Compound  Symmetry  Case  Method  Remark  Result
rhombohedral Cr1 Fe1 Ni3 Pd1  R3m  -  AM05  not the ground state  net spin moment 1.28 μ_B/atom
InAl2P2Sb  Cm  +1.2% uniaxial strain along [100]  HSE06  -  calculated smallest direct gap 1.699 eV